At the r²SCAN level, C11b MoSi2 (DFT-r2SCAN optimised crystal structure) shows a product of bulk resistivity and electron mean free path for current along a, with constant mean free path of 64.6 ×10⁻¹⁶ Ω m², a ρ₀λ product along c (constant mean free path approximation) of 50.0 ×10⁻¹⁶ Ω m² and a constant-mean-free-path ρλ (harmonic mean over the three principal axes) of 58.9 ×10⁻¹⁶ Ω m².